Calculated properties

Compound  Symmetry  Case  Method  Remark  Result  measured
LaVN₂ (101̄0)  P3₁21, #152  slab thickness = 6.4 Å  HSE12s  -  calculated band gap 0.00 eV  -
RbNaCuP  P21/m  neutral P vacancy, 32-atom cell  TASK  doubtful: the result may have an error that comes from the set-up or the analysis  largest local spin magnetic moment μ_spin 0.014 μ_B  -
SiO₂  P1, #1  H-for-O substitution (site 3 of 8), 1 out of 32  GGA-PBEsol  -  lattice constant a 5.030 Å; lattice parameter b 7.056 Å; c-axis length 7.087 Å; mean distance between the dopant and its 2 nearest neighbours 1.929 Å; relative variation of the volume per atom 0.151 %  -
Ba₃As₂S₈  P3̄m1, #164  -  r²SCAN  -  strong-absorption onset (α = 10 μm⁻¹) 3.392 eV; R at 589 nm 19.13 %; real refractive index (589 nm) 2.554; extinction coefficient k at 589 nm 0.049; real refractive index (193 nm) 2.365; extinction coefficient k at 193 nm 1.725  -
CsMgI3  P63/mmc  (10-10) surface, 7.0 Å film  GGA-PBEsol  -  calculated smallest direct gap 3.626 eV  bulk CsMgI3 (CsNiCl3 type, P63/mmc): band gap 4.8 eV (approximate value)
Y₄Zn₃Al (101̄0)  R3̄m, #166  slab thickness = 5.8 Å  HSE  -  E_vac − EF 3.26 eV  -
In₃Se₂  R3̄m, #166  S-for-Se substitution, 1 out of 14  r²SCAN  -  lattice constant a 4.090 Å; c-axis length 27.80 Å; mean distance between the dopant and its 6 nearest neighbours 2.908 Å; relative variation of the volume per atom -0.504 %  -
Mn2FeGe  -  (110) film, about 8 Å thick, with V for the outermost Mn  GGA-PBEsol  -  E_vac − EF 4.62 eV  -
FeMnPtPd₂Ni₃  Pm, #6  -  AM05  doubtful: it includes the strain energy of another functional's geometry  formation enthalpy 0.02 eV/atom  -
Hf₄C₃Sb  P6₃/mmc, #194  neutral interstitial H atom, supercell size: 48 atoms  r²SCAN  -  largest displacement of a host atom 0.157 Å  -
ScZrSnC  P6̄m2, #187  -  r²SCAN  -  atomic volume 18.1 Å^3/atom  -
Ca₂Rh₄InSb₃  C222, #21  Cd-for-Sb substitution (5-fold site), 1 out of 9  HSE  -  density of states N(E) averaged over approximately EF ± 0.4 eV 0.443 states/eV per atom  -
Fe₃Al (100)  I4/mmm, #139  slab thickness = 6.0 Å  r²SCAN  -  E_vac − EF 4.86 eV  -
GeBi2Se4  R-3m  Ti substituting for Bi, 1 in 8  r2SCAN+rVV10  -  total spin magnetic moment of the cell 1 μ_B; largest local spin magnetic moment μ_spin 0.904 μ_B  -
MgHfCuZn  F4̄3m, #216  -  HSE  -  density of states N(E) averaged over approximately EF ± 0.4 eV 0.297 states/eV per atom  -
KHoS₂  R3̄m, #166  -  GGA-PBEsol  not the ground state  formation enthalpy -1.87 eV/atom  -
Ti₆BP₂  P6̄2m, #189  -  BLYP  -  density of states N(E) averaged over approximately EF ± 0.2 eV 0.359 states/eV per atom  -
SbSeCl  P63mc  sheet, 1 layer  HSE06+D3  doubtful  E_vac − E_VBM 7.09 eV  -
CdOsF₆  R3̄, #148  -  r²SCAN  doubtful: differences from other cells or methods may come from unequal k-meshes, smearings or other settings  largest local spin magnetic moment μ_spin 1.203 μ_B  -
Cu₃BiS₄  P4̄3m, #215  -  GGA-PBEsol  -  density of states N(E) averaged over approximately EF ± 0.4 eV 0.583 states/eV per atom  -
Ca₄AuZn  P4/mmm, #123  -  GGA-PBEsol  -  lowest optical-branch frequency at the BZ center (negative for an imaginary mode) 41.83 cm-1  -
NaBaBO₃  C2/m, #12  H-for-O substitution (site 1 of 2), 1 out of 24  HSE  -  calculated widest gap in the density of states around EF 3.849 eV; calculated ε(lowest unoccupied) − ε(highest occupied) 1.577 eV; total spin magnetic moment of the cell 1 μ_B; largest local spin magnetic moment μ_spin 0.070 μ_B  -
K4CuP2  R-3m  -  r²SCAN  -  magnetic moment per atom 0.14 μB/atom  -
Au2Cu3  Immm  (110) surface, 8.6 Å film  HSE  doubtful: it includes the strain energy of another functional's geometry  E_surf 1.08 J m⁻²  Cu0.6Au0.4 (alloy): mean surface energy 0.93 J/m² (1123 K)
ordered W₀.₈Mo₀.₂S₂  R3m, #160  neutral missing S atom (site 6 of 10), supercell size: 45 atoms  r2SCAN+D3(BJ)-ATM  -  calculated widest gap in the density of states around EF 0.476 eV; calculated ε(lowest unoccupied) − ε(highest occupied) 0.200 eV  -
SrPt₂In₂  C2/m, #12  -  r2SCAN+SOC  -  density of states N(E) averaged over approximately EF ± 0.2 eV 0.413 states/eV per atom  -
ZrSnS3Se  Pmn21  sheet, 1 layer  DFT-LDA  doubtful: the gap is so narrow that the bands may be crossed or inverted  calculated band gap 0.07 eV  -
MgScRuIrZn₂  P1, #1  -  SOGGA  -  density of states N(E) averaged over approximately EF ± 0.4 eV 0.500 states/eV per atom  -
Ba4HfZrO8  Cmmm  -  GGA-PBEsol  -  formation enthalpy -3.18 eV/atom  -
L12 TaRh₃  Pm3̄m, #221  -  PET-OMAD-S (machine-learned potential)  -  formation enthalpy -0.63 eV/atom  -
Y2ZnIn  Fm-3m  (110) surface, 12.8 Å film  MACE-MPA-0 (machine-learned potential)  -  E_surf 0.97 J m⁻²  -
ZrSnO₄ (100)  I4̄m2, #119  slab thickness = 5.9 Å  HSE  -  calculated smallest direct gap 4.134 eV  -